Simulation summary

When a free-standing (111) slab of polar orthorhombic (Pca21) ZrO₂ with 5 cation layers (in-plane variable-cell relaxation, area A taken as cut, bare surfaces, polar axis ∥ [001]) is calculated with r²SCAN+rVV10 (remark: not checked against measurements), the lower principal in-plane strain from the bulk's lattice (positive if tensile) is -1.54 % and the higher principal in-plane strain from the bulk's lattice (positive if tensile) is -0.69 %.
When an m-Hf₀.₅Zr₀.₅O₂ (1̄01) slab in vacuum (P21/c, 8 cation layers) (alternating planes of hafnium and zirconium, lateral lattice allowed to relax, areas as originally cut, pristine surfaces) is calculated with r²SCAN+rVV10 (remark: not checked against measurements), the lower principal in-plane strain from the bulk's lattice (positive if tensile) is -1.24 %, the higher principal in-plane strain from the bulk's lattice (positive if tensile) is 1.83 % and the energy gained by relaxing the in-plane lattice is 11.9 meV per cation.
We ran r²SCAN+rVV10 on an isolated slab with 6 metal-atom layers built from bulk P42/nmc HfO₂ in the (110) orientation (hkl for a 3.6 × 3.6 × 5.2 Å cell, adsorbate-free, in-plane cell optimized, symmetry enforced, areas quoted as cleaved) (remark: not checked against measurements; keeps its phase only while its symmetry is held) and found that its lower principal in-plane strain from the bulk's lattice (positive if tensile) is -2.27 %, its higher principal in-plane strain from the bulk's lattice (positive if tensile) is -0.83 % and its energy gained by relaxing the in-plane lattice is 26.2 meV per cation.